Simulation summary

When Au$_{2}$TlSb (space group Pm, no. 6) is calculated with r2SCAN (remark: doubtful), the mean Fermi velocity is 9.449 10⁵ m/s. We ran r2SCAN+SOC on rocksalt zinc telluride (remark: doubtful) and found that its mean Fermi velocity is 5.494 10⁵ m/s. We ran r2SCAN on TaAu (space group P4/nmm) (remark: doubtful) and found that its mean Fermi velocity is 5.512 10⁵ m/s. When AlCu$_{2}$Mo (space group P2/m, no. 10) (using the TiCu$_{2}$Al cell parameters) is calculated with LDA (remark: doubtful), the mean Fermi velocity is 3.345 10⁵ m/s. We ran LDA on W2IrPt (space group Cmmm) (remark: doubtful) and found that its mean Fermi velocity is 4.772 10⁵ m/s. When TiNbAl2 (space group Fm-3m) is calculated with LDA, the mean Fermi velocity is 3.357 10⁵ m/s. When Ni$_{2}$LaSi (space group R-3m, no. 166) is calculated with HSE06, the mean Fermi velocity is 5.851 10⁵ m/s. We ran HSE06 on Rh$_{3}$Ru (space group Pmmm, no. 47) (remark: doubtful) and found that its mean Fermi velocity is 6.276 10⁵ m/s. We ran BEEF-vdW on PdNb$_{3}$ (space group P4/mmm, no. 123) and found that its mean Fermi velocity is 3.666 10⁵ m/s, its Drude plasma energy (mean over directions) is 5.486 eV, its Drude plasma energy (in the basal plane) is 5.486 eV, its Drude plasma energy (along c) is 5.486 eV, its resistivity times mean free path, ρλ (mean over directions) is 7.979 10⁻¹⁶ Ω m² and its resistivity times mean free path, ρλ (in the basal plane) is 8.036 10⁻¹⁶ Ω m². We ran HSE06 on Y2PdAg (space group P4/mmm) (+2% biaxial strain in the (110) plane) (remark: doubtful) and found that its mean Fermi velocity is 6.530 10⁵ m/s and its energy relative to the unstrained cell is 6.772 meV/atom. We ran HSE06 on In2AgZn (space group Pm) (remark: doubtful) and found that its mean Fermi velocity is 12.14 10⁵ m/s. When ZnAu$_{2}$Mg (space group P4/mmm, no. 123) is calculated with HSE06 (remark: doubtful), the mean Fermi velocity is 15.22 10⁵ m/s. When InTi$_{3}$ (space group Pm-3m, no. 221) is calculated with HISS (remark: doubtful), the mean Fermi velocity is 3.530 10⁵ m/s. When Pt$_{3}$Rh (space group Pm-3m, no. 221) is calculated with LDA (remark: doubtful), the mean Fermi velocity is 3.291 10⁵ m/s. When NiAg2In (space group I4/mmm) (on the lattice of AuAg2In) is calculated with optB86b-vdW (remark: doubtful), the mean Fermi velocity is 7.276 10⁵ m/s. When lutetium monosilicide (space group Cmcm, no. 63) is calculated with MS-B86bl (remark: doubtful), the mean Fermi velocity is 5.212 10⁵ m/s. We ran vdW-DF3-opt1 on GaZn$_{2}$Pt (space group P4/mmm, no. 123) (remark: doubtful) and found that its mean Fermi velocity is 9.769 10⁵ m/s. When Ti2Rh (space group I4/mmm) (-3.6% biaxial strain in the (001) plane, other dimensions held) is calculated with LAK, the mean Fermi velocity is 4.928 10⁵ m/s, the energy relative to the unstrained cell is 55.72 meV/atom and the mean in-plane stress, positive in tension is -16.99 GPa. When Pt$_{2}$Mo (space group I4/mmm, no. 139) is calculated with optB86b-vdW, the mean Fermi velocity is 2.259 10⁵ m/s. We ran LDA on CuAg2Al (space group I4/mmm) (remark: doubtful) and found that its mean Fermi velocity is 12.20 10⁵ m/s. When RhMoHfTa (space group P4mm, no. 99) (using the TaNbMoRh cell parameters) is calculated with HSE06 (remark: doubtful), the mean Fermi velocity is 3.641 10⁵ m/s. When MoSi2 (space group P4/mmm) is calculated with r2SCAN+SOC (remark: doubtful), the mean Fermi velocity is 6.530 10⁵ m/s. We ran PBEsol on CoPtO$_{2}$ (space group R-3m, no. 166) (biaxial ε$_{∥}$ = -1.2%, (0001) plane) and found that its mean Fermi velocity is 5.752 10⁵ m/s, its energy relative to the unstrained cell is 4.408 meV/atom and its mean in-plane stress, positive in tension is -5.837 GPa. We ran SCAN+rVV10 on CdAu (space group R-3m, no. 166) (remark: doubtful) and found that its mean Fermi velocity is 12.01 10⁵ m/s. We ran r2SCAN+D3(BJ) on CuZnBa$_{2}$ (space group P4/mmm, no. 123) (remark: doubtful) and found that its mean Fermi velocity is 3.758 10⁵ m/s. We ran r2SCAN on Sn$_{2}$AuZr (space group P4/mmm, no. 123) (using the ZrAuGe$_{2}$ cell parameters) (remark: doubtful) and found that its mean Fermi velocity is 5.727 10⁵ m/s. When CuAuSr$_{2}$ (space group R3m, no. 160) is calculated with rSCAN (remark: doubtful), the mean Fermi velocity is 4.787 10⁵ m/s. When hcp Sn (space group P63/mmc) is calculated with BEEF-vdW (remark: doubtful), the mean Fermi velocity is 11.82 10⁵ m/s. When CuAgSr$_{2}$ (space group R3m, no. 160) is calculated with HSE06 (remark: doubtful), the mean Fermi velocity is 5.764 10⁵ m/s. When GaPd$_{2}$Mg (space group P4/mmm, no. 123) is calculated with PBEsol (remark: doubtful), the mean Fermi velocity is 7.531 10⁵ m/s. When L12 AgPt$_{3}$ is calculated with LDA, the mean Fermi velocity is 4.454 10⁵ m/s. We ran PBEsol on CdCa$_{3}$ (space group Pm-3m, no. 221) (remark: doubtful) and found that its mean Fermi velocity is 2.671 10⁵ m/s.